Calculated properties

[LAK on r2SCAN geometries] low-density amorphous InGaZnO₄ (4.75 g/cm³), Zn atom (bonded to 4 O; 2.50 Å from the defect) at interstitial H (charge -1; as a hydroxyl; nearest metals Zn at 2.5 Å, In at 2.6 Å, Zn at 2.6 Å, In at 3.0 Å and Zn at 3.0 Å) (remark: such values missed their lab check; a learned potential made the glass; it may ionize in a larger cell; metals trap two of the electrons, and in HSE06 such forms are almost never as stable as charge +1): quadrupole coupling C_Q of ⁶⁷Zn = -34.2 MHz